TaNi2Al3 (space group P4/mmm, #123), (110)-oriented surface, t_film = 4.0 Å
functional: r²SCAN
E_vac − EF: 4.4 eV

full-Heusler MnRu2Sn, (110)-oriented surface, t_film = 6.5 Å
functional: r²SCAN
remark: not the ground state
E_vac − EF: 4.4 eV

YNi2Zn (space group Pmma, #51), (001)-oriented surface, t_film = 19.6 Å
functional: r²SCAN
E_vac − EF: 3.5 eV

Sr3Au2Ga4 (space group C2/m, #12), (010)-oriented surface, t_film = 9.0 Å
functional: GGA-PBEsol
E_vac − EF: 3.3 eV

Rh2AgGa2 (space group P4/mbm, #127), (100)-oriented surface, t_film = 10.6 Å
functional: GGA-PBEsol
E_vac − EF: 4.6 eV

Nb2Te3 (space group P21/m, #11), (010)-oriented surface, t_film = 7.2 Å
functional: r2SCAN+SOC
E_vac − EF: 5.0 eV

U2Pt2In (space group P4/mbm), (100) surface, 3.8 Å film
functional: PBEsol+SOC
remark: not the ground state
E_vac − EF: 3.6 eV

Sr3NiAu (space group C2/m, #12), (110)-oriented surface, t_film = 12.0 Å
functional: GGA-PBEsol
E_vac − EF: 2.6 eV

TaNi4Al5 (space group P4/mmm, #123), (101)-oriented surface, t_film = 11.2 Å
functional: r2SCAN+rVV10
E_vac − EF: 4.4 eV

VNi2Al3 (space group P4/mmm, #123), (110)-oriented surface, t_film = 5.9 Å
functional: GGA-PBEsol
remark: doubtful
E_vac − EF: 4.6 eV

SrAu6Ge (space group R-3m, #166), (11-20)-oriented surface, t_film = 10.3 Å
functional: HSE06
E_vac − EF: 4.6 eV

RbK2Bi (space group P-6m2), (11-20) surface, 15.4 Å film
functional: GAM
remark: doubtful
E_vac − EF: 2.8 eV